We ran PET-OMat-S (machine-learned potential) on a neutral Zn-site vacancy (V_Zn) (next to 4 Sc and 4 Zr) in intermetallic ScZr2Zn3 (P4/mmm) (24-atom cell, from the pure elements) and found that its E_form is 1.68 eV.
We ran DFT (PBEsol) on a neutral native Zr interstitial (Zr_i) in hafnium zirconium carbide (HfZrC2) (P-3m1) (36-atom cell, from the pure elements) and found that its E_form is 9.07 eV.
When a neutral Cu-site vacancy (V_Cu) in intermetallic CoNi2CuAl4 (P4mm) (32-atom cell, from the pure elements) is calculated with PET-OMat-S (machine-learned potential), the E_form is 0.54 eV.
When a neutral Au-site vacancy (V_Au) (site 5 of 5) in intermetallic Au12Ag3Ga (P4/mmm) (32-atom cell, from the pure elements) is calculated with DFT (PBEsol), the E_form is 0.42 eV.